* Cd4Se3Te in Cm, S atom occupying a Se lattice site (site 2 of 3), 1-in-12 replacement: GGA-PBEsol substitutional energy 0.0 eV
* Si8C5Ge3 in P-4, B atom occupying a C lattice site (site 4 of 4), 1-in-10 replacement: GGA-PBE (remark: doubtful: it includes the strain energy of another functional's geometry) substitutional energy 0.1 eV
* SiC in Pmma, P substituting for Si (next to 4 C), 1 in 16: r2SCAN meta-GGA (remark: doubtful: it includes the strain energy of another functional's geometry) substitutional energy 1.9 eV
* IGZO (InGaZnO4) in R3m, N atom occupying an O lattice site (next to 1 Ga and 3 In), 1-in-16 replacement: GGA-PBEsol (remark: doubtful: it includes the strain energy of another functional's geometry) substitutional energy 4.7 eV
* CrB-type nickel monoboride, Ag atom occupying a Ni lattice site, 1-in-12 replacement: r2SCAN meta-GGA substitutional energy 3.3 eV
* beta-gallium nitride, Hg atom occupying a Ga lattice site, 1-in-16 replacement: SevenNet-0 (machine-learned potential) substitutional energy 4.3 eV
* CaCl2 in R-3m, Br substituting for Cl, 1 in 32: r2SCAN+rVV10 (remark: doubtful: it includes the strain energy of another functional's geometry) substitutional energy 0.4 eV
* lead tin fluoride (PbSnF4) in C2221, In atom occupying a Sn lattice site, 1-in-4 replacement: GGA-PBEsol substitutional energy 1.0 eV
* WMo3N4 in P-3m1, V substituting for W, 1 in 4: r2SCAN meta-GGA substitutional energy -2.2 eV
* Hf2N2IBr, Se substituting for Br in a sheet, 1 in 4: GGA-PBE substitutional energy 1.9 eV
* WMoN2 in P3m1, C atom occupying a N lattice site (site 4 of 4), 1-in-16 replacement: GGA-PBE substitutional energy 0.6 eV
* SnOS in P213, N atom occupying an O lattice site, 1-in-16 replacement: PBE+D3(BJ) (remark: doubtful: it includes the strain energy of another functional's geometry) substitutional energy 4.0 eV
* SnGeO4 in P2/c, H atom occupying an O lattice site (next to 1 Ge and 2 Sn), 1-in-16 replacement: GGA-PBEsol substitutional energy 4.1 eV
* AgCu5Sn2 in Pmm2, Li atom occupying an Ag lattice site, 1-in-4 replacement: PET-MAD-S 1.6 (machine-learned potential) substitutional energy -0.8 eV
* RbKH2 in R-3m, Ba atom occupying a K lattice site, 1-in-7 replacement: revPBE+D3(BJ) (remark: doubtful: it includes the strain energy of another functional's geometry) substitutional energy 0.4 eV
* greenockite (cadmium sulfide), Bi atom occupying a S lattice site, 1-in-18 replacement: AM05 (remark: doubtful: it includes the strain energy of another functional's geometry) substitutional energy 2.9 eV
* Mo4S3Te5 in P3m1, Se atom occupying a Te lattice site (site 1 of 5), 1-in-15 replacement: rev-vdW-DF2 substitutional energy -0.7 eV
* Cd6SSe3Te2 in P3m1, P atom occupying a Te lattice site (site 2 of 2), 1-in-6 replacement: r2SCAN meta-GGA (remark: doubtful) substitutional energy 1.5 eV
* CGeSi6 in P3m1, As atom occupying a Ge lattice site, 1-in-4 replacement: GGA-PBEsol (remark: doubtful: it includes the strain energy of another functional's geometry) substitutional energy 0.1 eV
* WMo3Se8 in Pmm2, Nb atom occupying a Mo lattice site (site 1 of 3), 1-in-6 replacement: rev-vdW-DF2 substitutional energy -0.5 eV
* Ti3VSi8 in C222, Ta atom occupying a Ti lattice site (site 2 of 2), 1-in-6 replacement: GGA-PBEsol substitutional energy 0.3 eV
* ZrSnS4 in P2/m, Te atom occupying a S lattice site (next to 1 Sn and 2 Zr), 1-in-16 replacement: PBE+D3(BJ) substitutional energy 1.1 eV
* TaNb2P3 in P-6m2, Mn atom occupying a Nb lattice site, 1-in-8 replacement: r2SCAN meta-GGA (remark: doubtful: it includes the strain energy of another functional's geometry) substitutional energy 2.1 eV
* Ni2Al5 in P63/mmc, Pt atom occupying a Ni lattice site (9-fold site), 1-in-8 replacement: r2SCAN+rVV10 (remark: doubtful: it includes the strain energy of another functional's geometry) substitutional energy -0.7 eV
* Zr2Ti2Si3Ge in P1, Ga atom occupying a Si lattice site (site 2 of 3), 1-in-12 replacement: PET-OMat-S (machine-learned potential) substitutional energy 0.3 eV
* fluorite-type cobalt disilicide in Fm-3m, Pd atom occupying a Co lattice site, 1-in-8 replacement: r2SCAN meta-GGA (remark: doubtful: it includes the strain energy of another functional's geometry) substitutional energy 0.6 eV
* Ti2PbC MAX phase, Hf atom occupying a Ti lattice site, 1-in-16 replacement: MACE-MPA-0 (machine-learned potential) substitutional energy 0.0 eV
* Mg3Zn5O8 in P3m1, Ag atom occupying a Zn lattice site (site 5 of 5), 1-in-15 replacement: GGA-PBE (remark: doubtful: it includes the strain energy of another functional's geometry) substitutional energy 3.9 eV
* Ga2AsSb in P3m1, Te atom occupying a Sb lattice site, 1-in-9 replacement: PBE+D3(BJ) (remark: doubtful: it includes the strain energy of another functional's geometry) substitutional energy 0.0 eV
* WIr3O8 in Cmmm, As substituting for O (site 1 of 3), 1 in 16: vdW-DF-cx substitutional energy 4.0 eV
* GaAl3O6 in R3, Si atom occupying an Al lattice site (site 1 of 3), 1-in-12 replacement: GGA-PBEsol substitutional energy 4.1 eV
* Cd5STe4 in Cm, Bi substituting for Te (site 1 of 4), 1 in 12: DFT-LDA (remark: doubtful: it includes the strain energy of another functional's geometry) substitutional energy 1.8 eV